Calculated properties

CsCr5Te3Se5 (Cm) by r²SCAN => ΔEf -0.8 eV atom⁻¹
PmLuO3 (#8) by GGA-PBEsol => ΔEf -3.5 eV atom⁻¹
ZrH2Si2O5 (#5) by r²SCAN+D4 => ΔEf -2.4 eV atom⁻¹
LaAuBi2 (#129) by r²SCAN+rVV10 => ΔEf -0.7 eV atom⁻¹
Eu2MgIn (#225) by r²SCAN => ΔEf -0.4 eV atom⁻¹
Ra3As2S8 (#167) by r²SCAN+rVV10 => ΔEf -1.3 eV atom⁻¹
GdCo3Si2 (#191) by r²SCAN => ΔEf -0.6 eV atom⁻¹
La2MoO6 (#121) by r²SCAN+rVV10 => ΔEf -3.1 eV atom⁻¹
KPd2Ge2 (I4/mmm) by r²SCAN => ΔEf -0.4 eV atom⁻¹
cubic RbGeBr3 (Pm-3m) by rev-vdW-DF2 => ΔEf -1.1 eV atom⁻¹
La2HgThO6 (#166) by HSE => ΔEf -3.1 eV atom⁻¹
BaCdTiS4 (#82) by GGA-PBE => ΔEf -1.3 eV atom⁻¹
KNaPb2Se3 (#2) by r²SCAN+rVV10 => ΔEf -0.9 eV atom⁻¹
Tl2Ra2O5 (Pbam) by r²SCAN => ΔEf -1.7 eV atom⁻¹
Li8Fe3N6 (#15) by r²SCAN => ΔEf -0.5 eV atom⁻¹
Li2BaZnAs2 (#12) by GGA-PBE => ΔEf -0.8 eV atom⁻¹
ordered CsBr0.5Cl0.5 (#166) by r²SCAN+rVV10 => ΔEf -2.2 eV atom⁻¹
Mn2Ni4GaSn (#166) by r²SCAN => ΔEf -0.3 eV atom⁻¹
CaTcSiO5 (#15) by r²SCAN => ΔEf -2.7 eV atom⁻¹
K3Cu3As2 (#166) by GGA-PBE => ΔEf -0.3 eV atom⁻¹
YZrFe4Si4 (#123) by r²SCAN => ΔEf -0.6 eV atom⁻¹
PaTe3 (#11) by rev-vdW-DF2 => ΔEf -0.7 eV atom⁻¹
Al2TiO5 (#2) by r²SCAN+rVV10 => ΔEf -3.4 eV atom⁻¹ [measured: Al2TiO5 (rhomb, Cmcm): formation enthalpy -2607.1 kJ/mol (298 K)]
PrZn3As3 (#194) by GGA-PBE => ΔEf -0.5 eV atom⁻¹